Computed values

PET-OMat-S (machine-learned potential) predicts that a neutral Mg-on-V antisite in MgVRu2 (space group P4/mmm) (32-atom cell, from the pure elements) has a formation enthalpy of 1.87 eV.
r²SCAN predicts that CoAg$_{3}$Al$_{3}$ (space group R3m, #160) has a magnetic moment per atom of 0.23 μB per atom.
PBEsol gives Cd$_{Au}$ (site 1 of 2) in Au$_{4}$InSb (space group P2/c, #13) (1 of 16 replaced) a DOS within ~0.4 eV of E$_{F}$ of 0.359 states/eV per atom.
HSE06 predicts that In$_{Ga}$ (site 3 of 4) in ordered GaP$_{0.125}$As$_{0.875}$ (space group P2, #3) (1 of 16 replaced) (remark: doubtful: it includes the strain energy of another functional's geometry) has a substitution energy E$_{sub}$ of 0.35 eV.
r²SCAN gives MgLaCuP$_{2}$ (space group P3m1, #156) a lattice parameter along the a axis of 4.144 Å and a length of lattice vector c of 6.915 Å.
r²SCAN gives a neutral O interstitial in Mg7In2 (space group P-31m) (27-atom cell, In-rich) a formation enthalpy of -4.85 eV.
r²SCAN predicts that a slab cut parallel to the (11$\bar{2}$0) plane of Zr$_{2}$InN (thickness ≈ 10 Å, indices referred to the ordered cell, Bi substituted for the outermost In) has a WF of 3.36 eV.
PBEsol gives CaMgIn(001) surface (space group Pnma, #62) (17.5 Å thick layer) a DOS within ~0.2 eV of E$_{F}$ of 0.750 states/eV per atom.
HISS gives ZrSn$_{2}$S$_{6}$ (space group P$\bar{3}$1m, #162) a theoretical largest gap near E$_{F}$ of 1.833 eV and a theoretical energy separation between the highest filled and lowest empty states of 1.833 eV.
MACE-MPA-0 (machine-learned potential) gives Pd$_{4}$Au$_{5}$ (space group I4/mmm, #139) an average volume per atom of 16.9 Å³/atom.
r²SCAN+D3(BJ) predicts that Bi$_{Se}$ in gray selenium (1 of 27 replaced) has a lattice parameter along the a axis of 4.308 Å, a length of lattice vector c of 5.066 Å, a ⟨d$_{NN}$⟩ (dopant site, 2-fold coordination) of 2.717 Å and a relative change in volume per atom of -0.441 %.
r²SCAN predicts that a slab cut parallel to the (100) plane of MoRu$_{2}$Ni (thickness ≈ 8 Å, indexed as {11-20} in the underlying hexagonal cell, Co substituted for the outermost Ni) has a DOS within ~0.2 eV of E$_{F}$ of 1.050 states/eV per atom, a spin polarisation near the Fermi level of -4.20 % and a maximum spin magnetic moment on a single atom of 1.970 μB.
r²SCAN+rVV10 predicts that S$_{N}$ in antiperovskite copper palladium nitride (1 of 8 replaced) has a DOS within ~0.4 eV of E$_{F}$ of 0.148 states/eV per atom.
LDA predicts that S$_{P}$ (next to 3 P) in P$_{2}$Se (space group P2$_{1}$/m, #11) (1 of 16 replaced) (remark: doubtful: it includes the strain energy of another functional's geometry) has a substitution energy E$_{sub}$ of 0.55 eV.
HSE06 predicts that V2ReMoS8 (space group Pmm2) has a DOS within ~0.4 eV of E$_{F}$ of 0.204 states/eV per atom.
HSE06 predicts that Lu$_{Y}$ in Ba$_{2}$YB$_{2}$O$_{6}$Cl (space group P2$_{1}$/m, #11) (1 of 4 replaced) has a theoretical largest gap near E$_{F}$ of 5.826 eV and a theoretical energy separation between the highest filled and lowest empty states of 5.826 eV.
PBEsol predicts that neutral V$_{Sc}$ (14-fold site) in Sc$_{4}$IrCu$_{2}$Zn (space group R$\bar{3}$m, #166) (32-atom supercell, elemental reference states) has a formation enthalpy of 2.90 eV.
r²SCAN gives neutral V$_{Ta}$ in K$_{3}$Ta$_{2}$NbO$_{9}$ (space group Cmmm, #65) (30-site supercell) an average outward breathing displacement of the defect's nearest neighbours of 0.104 Å and a largest host-atom relaxation distance of 0.194 Å.
PBEsol predicts that PtCu$_{6}$ (space group R$\bar{3}$, #148) has a C$_{33}$ of 304.5 GPa, a C$_{44}$ of 47.66 GPa, a Poisson's ratio (Voigt–Reuss–Hill average) of 0.359, an isotropic aggregate V$_{P}$ of 4.765 km/s, a transverse acoustic velocity v$_{T}$ in polycrystalline form of 2.236 km/s and a θ$_{D}$^el of 327.8 K.
r²SCAN+D3(BJ) gives a 2D sheet of TiS$_{2}$ (titanium disulfide) (space group R3m, #160) (1L nanosheet) a mean NN distance of 2.438 Å, a thickness between the outermost atoms of 2.997 Å and a lattice parameter along the a axis of 3.332 Å.
PBEsol gives CoAuCuSn$_{3}$(10$\bar{1}$0) surface (space group P$\bar{3}$m1, #164) (10.6 Å thick layer) a DOS within ~0.2 eV of E$_{F}$ of 0.616 states/eV per atom.
AM05 predicts that Hg$_{8}$S$_{6}$TeSe (space group Pm, #6) (remark: doubtful: it includes the strain energy of another functional's geometry) has a mixing energy relative to Hg$_{4}$S$_{3}$Se and Hg$_{4}$S$_{3}$Te in the Pmn21 structure of 1.503 meV atom⁻¹.
r²SCAN gives a neutral H interstitial in TiMo5Pt2 (space group P-4m2) (32-atom cell) a largest host-atom relaxation distance of 0.072 Å.
HISS predicts that V$_{4}$O$_{2}$HF$_{7}$ (space group P1, #1) has a magnetic moment per atom of 0.57 μB per atom.